Computed values

wurtzite Al0.75Sc0.25N with Ti on 8.33% of the cation sites and C on 8.33% of the anion sites, stress-free, one quasi-random Al32Sc12Ti4C4N44 cell, uniform polarization reversal through the layered hexagonal structure by r²SCAN+rVV10 => transition-state volume per cation 21.85 Å³, c/a (TS) 1.290, calculated band-gap energy (at the transition state) 1.40 eV